Computed values

We ran HSEsol on trigonal zirconium chromium aluminum carbide (Zr$_3$CrAl$_2$C$_2$) [P3m1] (remark: doubtful) and found that its mean atomic volume is 15.8 Å3/atom.
We ran DFT-PBEsol on triclinic Ca₄Cu₄SSe₄Te [P1̄, No. 2] and found that its mean atomic volume is 21.7 Å3/atom.